Computed values

orthorhombic Si3 Tc2 Zn1 in Amm2, #38 was studied in a learned potential, quasi-harmonic to first order, on a structure that the potential relaxed and DFT didn't, where its MLIP-predicted c-axis CTE at 300 K equals 8.8 ppm/°C.

orthorhombic Al2 Mn1 O5 in Cmcm, #63 was studied in a learned potential, quasi-harmonic to first order, on a structure that the potential relaxed and DFT didn't, where its MLIP-predicted c-axis CTE at 300 K equals 7.8 ppm/°C.

trigonal Al7 In5 O18 in P-31m, #162 was studied in a learned potential, quasi-harmonic to first order, on a structure that the potential relaxed and DFT didn't, where its MLIP-predicted c-axis CTE at 300 K equals 3.4 ppm/°C.

As measured, Al1 O3 Y1 (Pnma) has a linear thermal expansion coefficient of 9 10⁻⁶/K (perovskite, single crystal). Within a learned potential, quasi-harmonic to first order, on a structure that the potential relaxed and DFT didn't, orthorhombic Al1 O3 Y1 in Pnma, #62 is found to have a MLIP-predicted c-axis CTE at 300 K of 8.9 ppm/°C.

Within a learned potential, quasi-harmonic to first order, on a structure that the potential relaxed and DFT didn't, Ni11Ir in P4/mmm is found to have a MLIP-predicted c-axis CTE at 300 K of 8.4 ppm/°C.

orthorhombic Hf1 S4 Sr2 in Pbam, #55 was studied in a learned potential, quasi-harmonic to first order, on a structure that the potential relaxed and DFT didn't, where its MLIP-predicted c-axis CTE at 300 K equals 12.9 ppm/°C.